1. a-GeSe₂, reaction Se-Se + HBr → Se-Br + H-Se of one molecule with one Se-Se bond, average of 3 typical bonds: PBE0-D3(BJ) on r2SCAN+rVV10 geometries (remark: barely checked against measurements; a learned potential made the glass; probably about 0.2 eV too low, to judge by coupled cluster on molecules; many such bonds gave no path; at some sites the attacked bond doesn't fully break) activation energy relative to the molecule's lowest-energy state next to the bond 1.63 eV
2. dimerized Ge(100)-(2×1) with one terminal Ge-F bond per dimer atom, etch step (*Ge)2(*GeF)GeF + Cl2(g) → (*Ge)2GeClF + *GeClF (Cl2 breaking the Ge-Ge dimer bond), in-plane cell area of 1.28 nm²: HSE06-D3(BJ)//r2SCAN+rVV10 (remark: r2SCAN+rVV10 missed its lab check on barriers; a lower path may exist; a state is metallic, and so sensitive to the k-mesh; its electronic state is in doubt) activation energy from the adsorbed state 1.27 eV, TS energy relative to isolated reactants 1.06 eV, backward activation energy Ea,b 4.36 eV, overall activation energy (maximum energy increase from any state to any subsequent state) 1.27 eV
3. a-InGaZnO₄, reaction Zn-O + H2 → Zn-H + H-O of one molecule with one Zn-O bond, at one 1.99 Å bond picked for a low product, with the attacked Zn bonded to 4 O, and the leaving O to 1 Ga, 1 Zn and 1 In at angles of 100° and 116° to the bond: r2SCAN+rVV10 (remark: barely checked against measurements; a learned potential made the glass; other bonds change too; probably about 0.2 eV too low, to judge by coupled cluster on molecules; the search is unsure in glasses with a metal; reducing the cations instead may be far more favourable) activation energy relative to the molecule's lowest-energy state next to the bond 0.45 eV
4. otherwise adsorbate-free GaSb(110) surface, reaction AsH2C(CH3)3(g) + Cl* → AsHC(CH3)3* + HCl(g) (exchange with a surface group; the molecule's H atom bonds to the surface group's Cl atom, and the rest of the molecule stays on the surface) at a surface Ga atom, adjacent Sb-H group, surface supercell of 1.58 nm²: HSE06-D3(BJ)//r2SCAN+rVV10 (remark: not checked against measurements) activation energy from the adsorbed state 1.24 eV, ETS relative to separated reactants -0.24 eV, reverse barrier height with respect to the products in their adsorbed state 0.10 eV, overall barrier height, largest energy difference between any state and a later, higher one, counting desorption 1.72 eV